Calculated properties

Task: estimate the transition-state theory on ωB97M-V//r2SCAN+rVV10 result for the reaction O-H* + Ru(EtCp)2 → O-Ru(EtCp)* + EtCpH (Ru(EtCp)2 = bis(ethylcyclopentadienyl)ruthenium) at a full inhibitor layer of aniline (bound by aniline + OH* → C6H6N* + H2O; 2.3 per nm²) on hydroxylated m-ZrO2(-111) slab carrying 4.5 bridging OH per nm² (1.33 nm² surface unit cell, gas-phase pressure of 10 Pa) (remark: not checked against measurements; from a constrained structure, not a true saddle; with estimated vibrations).
Answer: Arrhenius activation energy of the reaction from the adsorbed state (250 °C) 2.28 eV, log10 of the rate constant of the reaction from the adsorbed state in s⁻¹ (250 °C) -9.5 and log10 of the reaction probability per collision (250 °C) -17.4

Q: What does transition-state theory on rev-vdW-DF2//r2SCAN+rVV10 give for the reaction Ru(chd)(CO)3 → Ru(chd)(CO)2* + CO* (Ru(chd)(CO)3 = tricarbonyl(1,3-cyclohexadiene)ruthenium) on bare TiN(100) (1.16 nm² cell, gas at 10 Pa) (remark: this method missed its lab check on sticking probabilities)?
A: The Arrhenius activation energy of the reaction from the adsorbed state (250 °C) is 0.62 eV, the log10 of the rate constant of the reaction from the adsorbed state in s⁻¹ (250 °C) is 7.7, the log10 of the reverse rate constant in s⁻¹ (250 °C) is 7.1 and the log10 of the forward rate per site in s⁻¹, ignoring the reverse reaction (250 °C) is 1.6.

Q: What does transition-state theory on optB88-vdW//r2SCAN+rVV10 give for the reaction SiMe2(nOct)(NMe2) → C12H28NSi* + H* (by C-H scission; SiMe2(nOct)(NMe2) = (dimethylamino)dimethyl(octyl)silane) on bare W(110) slab (1.48 nm² surface unit cell, gas-phase pressure of 10 Pa) (remark: r2SCAN+rVV10 missed its lab check on sticking probabilities; crowded by its periodic images)?
A: The Arrhenius activation energy of the reaction from the adsorbed state (250 °C) is 0.31 eV, the log10 of the rate constant of the reaction from the adsorbed state in s⁻¹ (250 °C) is 9.3, the log10 of the reverse rate constant in s⁻¹ (250 °C) is 3.2 and the log10 of the reaction probability per collision (250 °C) is 0.0.

Task: estimate the transition-state theory on optB88-vdW//r2SCAN+rVV10 result for the reaction Ru(EtCp)2 → C14H17Ru* + H* (by C-H scission; Ru(EtCp)2 = bis(ethylcyclopentadienyl)ruthenium) at a full inhibitor layer of diethyl sulfide (bound by Et2S → C2H5S* + C2H5*; 2.5 per nm²) on bare Ru(0001) (1.57 nm² cell, gas at 10 Pa) (remark: not checked against measurements; an unconfirmed saddle; the inhibitors move aside, over an unknown barrier; with estimated vibrations).
Answer: Arrhenius activation energy of the reaction from the adsorbed state (250 °C) 1.17 eV, log10 of the rate constant of the reaction from the adsorbed state in s⁻¹ (250 °C) 1.6, log10 of the reverse rate constant in s⁻¹ (250 °C) 10.6 and log10 of the reaction probability per collision (250 °C) -7.9

Task: estimate the transition-state theory on HSE06-D3(BJ)//r2SCAN+rVV10 result for the reaction N-H* + HfCp(OMe)3 → N-Hf(C5H5)(OMe)2* + MeOH (HfCp(OMe)3 = (cyclopentadienyl)trimethoxohafnium) at a full inhibitor layer of acetylacetone (enol) (bound by Hacac + NH2* → C5H7O2* + NH3; 3.4 per nm²), less one molecule per cell, on a-Si3N4 slab terminated by NH2 (4.3 nm⁻²) and NH (4.3 nm⁻²) (1.16 nm² surface unit cell, gas-phase pressure of 10 Pa) (remark: not checked against measurements; its edge-sharing tetrahedra may be unusually reactive; one patch of a glass that a learned potential made; the slab has a lower form; with estimated vibrations).
Answer: Arrhenius activation energy of the reaction from the adsorbed state (250 °C) 1.80 eV, log10 of the rate constant of the reaction from the adsorbed state in s⁻¹ (250 °C) -4.3, log10 of the reverse rate constant in s⁻¹ (250 °C) 8.2 and log10 of the reaction probability per collision (250 °C) -20.8

Task: estimate the transition-state theory on optB88-vdW//r2SCAN+rVV10 result for the reaction Ru(chd)(CO)3 → Ru(chd)(CO)2* + CO (Ru(chd)(CO)3 = tricarbonyl(1,3-cyclohexadiene)ruthenium) on Si(100)-(2×1):H with one H per dimer atom (1.18 nm² surface unit cell, gas-phase pressure of 10 Pa) (remark: r2SCAN+rVV10 missed its lab check on sticking probabilities).
Answer: Arrhenius activation energy of the reaction from the adsorbed state (250 °C) 1.39 eV, log10 of the rate constant of the reaction from the adsorbed state in s⁻¹ (250 °C) 0.3, log10 of the reverse rate constant in s⁻¹ (250 °C) 5.9 and log10 of the reaction probability per collision (250 °C) -12.2

Task: estimate the transition-state theory on rev-vdW-DF2//r2SCAN+rVV10 result for the reaction [C2H3O2]* + WF6 → F* + [C2H3O2]WF5* at a full inhibitor layer of acetic acid (bound by AcOH + OH* → C2H3O2* + H2O; 5.4 per nm²) on amorphous Al2O3 with 7.2 OH per nm² (1.11 nm² cell, gas at 10 Pa) (remark: not checked against measurements; an unconfirmed saddle; one patch of a glass that a learned potential made; other bonds change too; the reference layer relaxed to a lower form; the slab has a lower form; with estimated vibrations).
Answer: Arrhenius activation energy of the reaction from the adsorbed state (400 °C) 1.52 eV, log10 of the rate constant of the reaction from the adsorbed state in s⁻¹ (400 °C) 1.9, log10 of the reverse rate constant in s⁻¹ (400 °C) 6.8 and log10 of the forward rate per site in s⁻¹, ignoring the reverse reaction (400 °C) -10.5

Task: estimate the transition-state theory on HSE06-D3(BJ)//r2SCAN+rVV10 result for the reaction O-H* + Ru(EtCp)2 → O-Ru(EtCp)* + EtCpH (Ru(EtCp)2 = bis(ethylcyclopentadienyl)ruthenium) on a-HfO2 with a surface OH coverage of 6.7 per nm² (1.19 nm² surface unit cell, gas-phase pressure of 10 Pa) (remark: r2SCAN+rVV10 missed its lab check on sticking probabilities; crowded by its periodic images; one patch of a glass that a learned potential made).
Answer: Arrhenius activation energy of the reaction from the adsorbed state (250 °C) 2.32 eV and log10 of the rate constant of the reaction from the adsorbed state in s⁻¹ (250 °C) -10.5

Q: What does transition-state theory on ωB97M-V//r2SCAN+rVV10 give for the reaction O-H* + MoO2Cl2 → O-MoO2Cl* + HCl at a full inhibitor layer of benzotriazole (bound by benzotriazole + OH* → C6H4N3* + H2O; 2.1 per nm²), less one molecule per cell, on a-SiO2 with a surface OH coverage of 4.1 per nm² (1.45 nm² surface unit cell, gas-phase pressure of 10 Pa) (remark: not checked against measurements; one patch of a glass that a learned potential made; the reference layer relaxed to a lower form; the slab has a lower form; with estimated vibrations)?
A: The Arrhenius activation energy of the reaction from the adsorbed state (400 °C) is 1.30 eV, the log10 of the rate constant of the reaction from the adsorbed state in s⁻¹ (400 °C) is 3.5, the log10 of the reverse rate constant in s⁻¹ (400 °C) is 9.1, the Arrhenius activation energy of desorption of the gaseous product (400 °C) is 0.31 eV, the log10 of the rate constant of desorption of the gaseous product in s⁻¹ (400 °C) is 12.9 and the log10 of the reaction probability per collision (400 °C) is -7.0.

Task: estimate the transition-state theory on optB88-vdW//r2SCAN+rVV10 result for the reaction RuCp2 → C10H9Ru* + H* (by C-H scission; RuCp2 = bis(cyclopentadienyl)ruthenium) at a full inhibitor layer of butylphosphonic acid (bound by BuPO3H2 → PC4H10O3* + ½ H2; 5.4 per nm²), less one molecule per cell, on bare Cu(111) slab (1.48 nm² surface unit cell, gas-phase pressure of 10 Pa) (remark: not checked against measurements; a higher saddle may lie on the way; an unconfirmed saddle; the inhibitors move aside, over an unknown barrier; the reference layer relaxed to a lower form; with estimated vibrations).
Answer: Arrhenius activation energy of the reaction from the adsorbed state (250 °C) 3.87 eV, log10 of the rate constant of the reaction from the adsorbed state in s⁻¹ (250 °C) -24.6, log10 of the reverse rate constant in s⁻¹ (250 °C) 8.1 and log10 of the reaction probability per collision (250 °C) -35.9

Task: estimate the transition-state theory on optB88-vdW//r2SCAN+rVV10 result for the reaction [C2H4O]H* + MoO2Cl2 → [C2H4O]MoO2Cl* + HCl at a full inhibitor layer of ethanol (bound by EtOH → C2H5O* + ½ H2; 4.2 per nm²) on bare Pt(111) slab (1.67 nm² surface unit cell, gas-phase pressure of 10 Pa) (remark: not checked against measurements; an unconfirmed saddle; the reference layer relaxed to a lower form; with estimated vibrations).
Answer: Arrhenius activation energy of the reaction from the adsorbed state (400 °C) 0.41 eV, log10 of the rate constant of the reaction from the adsorbed state in s⁻¹ (400 °C) 10.2, log10 of the reverse rate constant in s⁻¹ (400 °C) 11.2 and log10 of the reaction probability per collision (400 °C) -3.7

Q: What does transition-state theory on HSE06-D3(BJ)//r2SCAN+rVV10 give for the reaction [C4H9O3P]H* + Ru(EtCp)2 → [C4H9O3P]Ru(EtCp)* + EtCpH (Ru(EtCp)2 = bis(ethylcyclopentadienyl)ruthenium) at a full inhibitor layer of butylphosphonic acid (bound by BuPO3H2 + OH* → PC4H10O3* + H2O; 5.6 per nm²) on Cu2O(100) with 5.6 bridging OH per nm² (a model of copper's native oxide) (1.43 nm² cell, gas at 10 Pa) (remark: not checked against measurements; a surface atom is drawn up, over an unknown barrier; crowded by its periodic images; from a constrained structure, not a true saddle; with estimated vibrations)?
A: The Arrhenius activation energy of the reaction from the adsorbed state (250 °C) is 8.53 eV and the log10 of the rate constant of the reaction from the adsorbed state in s⁻¹ (250 °C) is -68.2.

Q: What does transition-state theory on optB88-vdW//r2SCAN+rVV10 give for the reaction MoF5* + H2 → MoHF4* + HF on amorphous Ta2O5 (4.7 OH per nm²) that has undergone O-H* + MoF6 → O-MoF5* + HF (1.27 nm² surface unit cell, gas-phase pressure of 10 Pa) (remark: not checked against measurements; a lower path may exist; one patch of a glass that a learned potential made; the precursor's own reaction is doubtful; the slab has a lower form)?
A: The Arrhenius activation energy of the reaction from the adsorbed state (250 °C) is 1.48 eV, the log10 of the rate constant of the reaction from the adsorbed state in s⁻¹ (250 °C) is -4.4, the log10 of the reverse rate constant in s⁻¹ (250 °C) is 9.9 and the log10 of the reaction probability per collision (250 °C) is -17.2.

Task: estimate the transition-state theory on optB88-vdW//r2SCAN+rVV10 result for the reaction [C6H5N]H* + Mo(NtBu)2(NMe2)2 → [C6H5N]Mo(NtBu)2(NMe2)* + HNMe2 (Mo(NtBu)2(NMe2)2 = bis(tert-butylimido)bis(dimethylamido)molybdenum) at a full inhibitor layer of aniline (bound by aniline → C6H6N* + ½ H2; 2.6 per nm²) on bare Mo(110) slab (1.54 nm² surface unit cell, gas-phase pressure of 10 Pa) (remark: not checked against measurements; from a constrained structure, not a true saddle; with estimated vibrations).
Answer: Arrhenius activation energy of the reaction from the adsorbed state (250 °C) 1.54 eV, log10 of the rate constant of the reaction from the adsorbed state in s⁻¹ (250 °C) -5.3, log10 of the reverse rate constant in s⁻¹ (250 °C) 8.5 and log10 of the reaction probability per collision (250 °C) -15.7

Q: What does transition-state theory on HSE06-D3(BJ)//r2SCAN+rVV10 give for the reaction O-H* + SiMe3(NMe2) → O-SiMe3* + HNMe2 (SiMe3(NMe2) = (dimethylamino)trimethylsilane) on amorphous Si2N2O with 1.7 NH2, 3.4 OH and 3.4 NH per nm² (1.18 nm² cell, gas at 10 Pa) (remark: r2SCAN+rVV10 missed its lab check on sticking probabilities; its edge-sharing tetrahedra may be unusually reactive; one patch of a glass that a learned potential made; the slab has a lower form)?
A: The Arrhenius activation energy of the reaction from the adsorbed state (250 °C) is 0.61 eV, the log10 of the rate constant of the reaction from the adsorbed state in s⁻¹ (250 °C) is 5.5, the log10 of the reverse rate constant in s⁻¹ (250 °C) is -1.0 and the log10 of the reaction probability per collision (250 °C) is -5.3.